Computed values

## Ba2Pt2SiAs (P21), (102) surface
DFT (r2SCAN) results
surface formation energy: 0.7 J/m^2

## beryllium thorium nitride Be2ThN2 (P-3m1), (10-10)-oriented surface
DFT (r2SCAN) results
surface formation energy: 1.5 J/m^2

## zirconium titanium oxide ZrTiO4 (I-4m2), (112)-oriented surface
DFT (r2SCAN) results
surface formation energy: 1.1 J/m^2

## LiRhBi (F-43m), (110) surface
r2SCAN+rVV10 results
surface formation energy: 1.0 J/m^2

## ScAg2In (Fm-3m), (110) surface
DFT (PBE) results
surface formation energy: 1.0 J/m^2

## Li-Lu-Pt compound LiLu2Pt (Fm-3m), (100)-oriented surface
DFT (r2SCAN) results
surface formation energy: 1.2 J/m^2

## Pd-Hg compound PdHg2 (P4/mmm), (110)-oriented surface
DFT (r2SCAN) results
surface formation energy: 0.7 J/m^2

## KLa5H5S4 (R3m), (0001)-oriented surface
DFT (r2SCAN) results
surface formation energy: 0.6 J/m^2